Computed values

DFT (r2SCAN) run on ZrPtS₂Se₂ in P-3m1 finished: DOS within ~0.4 eV of EF = 0.104 states/eV per atom
DFT (r2SCAN) run on ilmenite TiFeO3 in R-3, (10-11) surface, 8.3 Å film finished: γ_surf = 1.3 J/m^2
DFT (r2SCAN) run on Sn₂Pb₃SSe₄ in Cm finished: unit-cell parameter a = 13.57 angstrom, b = 6.078 angstrom, unit-cell edge length c = 9.602 angstrom, conventional unit cell angle β = 134.0 degrees
PET-MAD-S 1.6+D3(BJ) (machine-learned potential) run on ordered Hf₀.₇₅Zr₀.₂₅S₀.₂₅Se₁.₇₅ in Cm finished: formation energy = -1.6 eV per atom